amorphous SiO2 with 4.1 OH per nm², band of the antisymmetric Si-Cl stretch of Cl bonded to Si (mixed with the motion of the slab's own bonds; the higher in wavenumber of 2 such; one mode per cell) at the reacting site after the step O-H* + SiCl4 → O-SiCl3* + HCl, 1.5 nm² cell
functional: rev-vdW-DF2
remark: one small patch, and a learned potential made the glass; the product may have lower forms
average bond length for the stretching mode: 2.028 Å

Si (001) (2×1 phase, H-capped elsewhere), band of the Si-Si stretch of SiH3 bonded to Si (mixed with the motion of the slab's own bonds; one mode per cell) at the reacting site after the step Si2H6(g) → SiH3* + SiH3* (at the two atoms of one dimer (bare Si and bare Ge)), cell area 2.4 nm²
functional: rev-vdW-DF2
remark: the product may have lower forms
average bond length for the stretching mode: 2.358 Å

β-Si$_{3}$N$_{4}$(0001) functionalized with NH$_{2}$ at 6.0/nm² and NH at 6.0/nm², band of the antisymmetric Si-N stretch of NH bonded to two Si (one mode per cell) at the reacting site before the step N-H* + Hf(NMe2)4 → N-Hf(NMe2)3* + HNMe2, cell area 1.5 nm²
functional: r2SCAN+rVV10
average bond length for the stretching mode: 1.709 Å
Cartesian interatomic force constant along the bond: 20.4 eV/Å²

hydroxylated ($\bar{1}$11) surface of monoclinic HfO$_{2}$ with 2.3 terminal OH/nm² and 2.3 bridging OH/nm², band of the Hf-O stretch of OH bonded to Hf (mixed with the torsion of OH bonded to Hf; one mode per cell) at the reacting site before the step OH* + EtSH → SEt* + H2O, cell area 1.3 nm²
functional: r2SCAN+rVV10
average bond length for the stretching mode: 2.037 Å
Cartesian interatomic force constant along the bond: 12.6 eV/Å²
relative weight of the specified vibration in the band: 71 %

bixbyite In$_{2}$O$_{3}$(111) hydroxylated to 3.4 bridging OH groups per nm², band of the O-H stretch of OH bonded to two In (one mode per cell) at the reacting site before the step O-H* + MoO2Cl2 → O-MoO2Cl* + HCl, cell area 1.8 nm²
functional: GGA-PBEsol
average bond length for the stretching mode: 0.973 Å

Ge(100)-(2×1), with one H on each dimer atom, band of the Ge-H stretch of GeH bonded to three Ge (5 modes per cell) at the reacting site before the step Ge-H* + Hf(NEtMe)4 → Ge-Hf(NEtMe)3* + HNEtMe, 1.3 nm² cell
functional: GGA-PBEsol
average bond length for the stretching mode: 1.550 Å